Calculated properties

compound, case, theory, remark, result
bilayer of MoSiGeN4 (N-Ge-N-Mo-N-Si-N from the bottom) on MoSiGeN4 (N-Si-N-Mo-N-Ge-N from the bottom) in AbBcBbA CbBaBbC stacking, "stacking order: bottom → top, anions: uppercase", rev-vdW-DF2 with spin-orbit coupling, not checked against measurements, valence band maximum relative to the vacuum above (at Γ) -5.313 eV; share of the valence band maximum on layer 1 from the bottom 50 %; share of the valence band maximum on layer 2 from the bottom 50 %; conduction band minimum relative to the vacuum above (at K) -4.065 eV; share of the conduction band minimum on layer 1 from the bottom 50 %; share of the conduction band minimum on layer 2 from the bottom 50 %
"single-layer AlGaSe2Te with the α-In2Se3 structure, layer sequence Se–Al–Te–Ga–Se from the bottom", "polar form: fourfold metal down, structure: reversed, fourfold metal up, lattice of the polar form", r2SCAN+rVV10, not checked against measurements; the polar form is unstable, valence band maximum relative to the vacuum above (at Γ) -4.382 eV; conduction band minimum relative to the vacuum above (at Γ) -3.994 eV
a bilayer of SnSSe (S-Sn-Se from the bottom) on SnS2 in AbC AcB stacking, "sites lettered from the bottom, anions in capitals, strained to a common lattice", rev-vdW-DF2, not checked against measurements, valence band maximum relative to the vacuum above -6.048 eV; conduction band minimum relative to the vacuum above -5.350 eV
bilayer of SnSSe (Se-Sn-S from the bottom) on SnSSe (S-Sn-Se from the bottom) in AbC BcA stacking, "stacking order: bottom → top, anions: uppercase", HSE06 on r2SCAN+rVV10 geometries, not checked against measurements, valence band maximum relative to the vacuum above (at 0.08 of the way from Γ to M) -6.864 eV; share of the valence band maximum on layer 1 from the bottom 50 %; share of the valence band maximum on layer 2 from the bottom 50 %; conduction band minimum relative to the vacuum above (at M) -5.406 eV; share of the conduction band minimum on layer 1 from the bottom 50 %; share of the conduction band minimum on layer 2 from the bottom 50 %
a bilayer of α-In2Se3-type Ga2Te3 (fourfold side down) in AbBcA CaAbC stacking, "sites lettered from the bottom, anions in capitals", optB86b-vdW, "not checked against measurements; rough, as the gap is nearly or fully closed; a layer's own planes slip at some shifts, so it may keep its form only by symmetry", valence band maximum relative to the vacuum above -5.235 eV; conduction band minimum relative to the vacuum above -5.293 eV
bilayer of SnSSe (S-Sn-Se from the bottom) on ZrSe2 in AbC BaC stacking, "stacking sequence read from the bottom up, capital letters denote anions, lattice-matched by strain", HSE06 on r2SCAN+rVV10 geometries, not checked against measurements, valence band maximum relative to the vacuum above (at Γ) -5.875 eV; share of the valence band maximum on layer 1 from the bottom 100 %; share of the valence band maximum on layer 2 from the bottom 0.00 %; conduction band minimum relative to the vacuum above (at M) -4.976 eV; share of the conduction band minimum on layer 1 from the bottom 32 %; share of the conduction band minimum on layer 2 from the bottom 68 %
a bilayer of α-In2Se3-type Al2Te3 (fourfold side down) in AbBcA BaAcB stacking, "sites lettered from the bottom, anions in capitals", optB86b-vdW, "not checked against measurements; rough, as the gap is nearly or fully closed", valence band maximum relative to the vacuum above -5.670 eV; conduction band minimum relative to the vacuum above -5.635 eV
bilayer of ZrSSe (Se-Zr-S from the bottom) on SnS2 in AbC AcB stacking, "stacking sequence read from the bottom up, capital letters denote anions, lattice-matched by strain", r2SCAN+rVV10, not checked against measurements, valence band maximum relative to the vacuum above (at Γ) -6.116 eV; share of the valence band maximum on layer 1 from the bottom 0.00 %; share of the valence band maximum on layer 2 from the bottom 100 %; conduction band minimum relative to the vacuum above (at M) -5.268 eV; share of the conduction band minimum on layer 1 from the bottom 30 %; share of the conduction band minimum on layer 2 from the bottom 70 %
bilayer of GaSe-type Ga2SSe (Se-Ga-Ga-S from the bottom) on SnS2 in AbC AbbA stacking, "stacking sequence read from the bottom up, capital letters denote anions, lattice-matched by strain", HSE06 on r2SCAN+rVV10 geometries, not checked against measurements, valence band maximum relative to the vacuum above (at 0.24 of the way from Γ to K) -6.584 eV; share of the valence band maximum on layer 1 from the bottom 7 %; share of the valence band maximum on layer 2 from the bottom 93 %; conduction band minimum relative to the vacuum above (at M) -5.147 eV; share of the conduction band minimum on layer 1 from the bottom 98 %; share of the conduction band minimum on layer 2 from the bottom 2 %
a bilayer of MoSiGeN4 (N-Si-N-Mo-N-Ge-N from the bottom) on WSi2N4 in AbBcBbA BaAcAaB stacking, "sites lettered from the bottom, anions in capitals, strained to a common lattice", rev-vdW-DF2, not checked against measurements, valence band maximum relative to the vacuum above -5.833 eV; conduction band minimum relative to the vacuum above -4.522 eV
bilayer of GaSe-type GaInSe2 (Se-In-Ga-Se from the bottom) on ZrSe2 in AbC AccA stacking, "stacking sequence read from the bottom up, capital letters denote anions, lattice-matched by strain", r2SCAN+rVV10, not checked against measurements, valence band maximum relative to the vacuum above (at Γ) -5.772 eV; share of the valence band maximum on layer 1 from the bottom 96 %; share of the valence band maximum on layer 2 from the bottom 4 %; conduction band minimum relative to the vacuum above (at M) -4.821 eV; share of the conduction band minimum on layer 1 from the bottom 99 %; share of the conduction band minimum on layer 2 from the bottom 1 %
"α-In2Se3-type monolayer In2Se2Te (Se-In-Te-In-Se, bottom to top)", "relaxed from polar initial positions, fourfold metal on the lower side, sixfold on the upper", DFT (LDA), "not checked against measurements; rough, as the gap is nearly or fully closed; another form is lower than the polar one", valence band maximum relative to the vacuum above -5.710 eV; conduction band minimum relative to the vacuum above -5.710 eV
bilayer of H-MoSeTe (Se-Mo-Te from the bottom) in AbA CbC stacking, "stacking order: bottom → top, anions: uppercase", HSE06 on r2SCAN+rVV10 geometries, not checked against measurements, valence band maximum relative to the vacuum above (at K) -4.424 eV; share of the valence band maximum on layer 1 from the bottom 99 %; share of the valence band maximum on layer 2 from the bottom 1 %; conduction band minimum relative to the vacuum above (at K) -3.372 eV; share of the conduction band minimum on layer 1 from the bottom 0.00 %; share of the conduction band minimum on layer 2 from the bottom 100 %
HfSSe (Se-Hf-S from the bottom) on ZrS2 bilayer in AbC BcA stacking, "stacking sequence read from the bottom up, capital letters denote anions, lattice-matched by strain", DFT (LDA), not checked against measurements, valence band maximum relative to the vacuum above -5.763 eV; conduction band minimum relative to the vacuum above -5.502 eV
a parallel bilayer of H-WTe2 on SnS2 in AbC AbA stacking, "sites lettered from the bottom, anions in capitals, strained to a common lattice", optB86b-vdW, "not checked against measurements; rough, as the gap is nearly or fully closed", valence band maximum relative to the vacuum above -4.928 eV; conduction band minimum relative to the vacuum above -4.903 eV
HfSSe (S-Hf-Se from the bottom) on HfSe2 bilayer in AbC BcA stacking, "stacking sequence read from the bottom up, capital letters denote anions, lattice-matched by strain", rev-vdW-DF2, not checked against measurements, valence band maximum relative to the vacuum above -5.635 eV; conduction band minimum relative to the vacuum above -5.346 eV
a bilayer of GaSe-type GaInSe2 (Se-Ga-In-Se from the bottom) on GaSe-type GaInSe2 (Se-In-Ga-Se from the bottom) in AbbA CbbC stacking, "sites lettered from the bottom, anions in capitals", rev-vdW-DF2 with spin-orbit coupling, not checked against measurements, valence band maximum relative to the vacuum above (at 0.15 of the way from Γ to K) -5.815 eV; share of the valence band maximum on layer 1 from the bottom 50 %; share of the valence band maximum on layer 2 from the bottom 50 %; conduction band minimum relative to the vacuum above (at Γ) -4.930 eV; share of the conduction band minimum on layer 1 from the bottom 50 %; share of the conduction band minimum on layer 2 from the bottom 50 %
double-layer WSi2N4 with no interlayer rotation and AbBcBbA BcCaCcB stacking order, "-2% equibiaxial strain, bottom-up stacking notation, uppercase anions", optB86b-vdW, not checked against measurements, valence band maximum relative to the vacuum above -5.477 eV; conduction band minimum relative to the vacuum above -3.087 eV
van der Waals bilayer of MoSSe in AbA BcB registry with the S sides of its two S-Mo-Se layers facing each other, "-4% equibiaxial strain, bottom-up stacking notation, uppercase anions", HSE06 on r2SCAN+rVV10 geometries, not checked against measurements, valence band maximum relative to the vacuum above (at Γ) -5.403 eV; share of the valence band maximum on layer 1 from the bottom 48 %; share of the valence band maximum on layer 2 from the bottom 52 %; conduction band minimum relative to the vacuum above (at 0.53 of the way from Γ to K) -3.595 eV; share of the conduction band minimum on layer 1 from the bottom 58 %; share of the conduction band minimum on layer 2 from the bottom 42 %
"α-In2Se3-type monolayer In2S2Se (S-In-Se-In-S, bottom to top)", "relaxed from polar initial positions, fourfold metal on the lower side, sixfold on the upper", DFT (LDA), not checked against measurements; another form is lower than the polar one, valence band maximum relative to the vacuum above -6.750 eV; conduction band minimum relative to the vacuum above -6.035 eV
antiparallel MgCl2 homobilayer with the stacking sequence AbC AcB, "stacking order: bottom → top, anions: uppercase", DFT (LDA), not checked against measurements, valence band maximum relative to the vacuum above -8.282 eV; conduction band minimum relative to the vacuum above -2.442 eV
a bilayer of SnSSe (Se-Sn-S from the bottom) on PtSe2 in AbC AcB stacking, "sites lettered from the bottom, anions in capitals, strained to a common lattice", rev-vdW-DF2 with spin-orbit coupling, "not checked against measurements; rough, as the gap is nearly or fully closed", valence band maximum relative to the vacuum above (at 0.34 of the way from Γ to K) -5.781 eV; share of the valence band maximum on layer 1 from the bottom 85 %; share of the valence band maximum on layer 2 from the bottom 15 %; conduction band minimum relative to the vacuum above (at M) -5.665 eV; share of the conduction band minimum on layer 1 from the bottom 4 %; share of the conduction band minimum on layer 2 from the bottom 96 %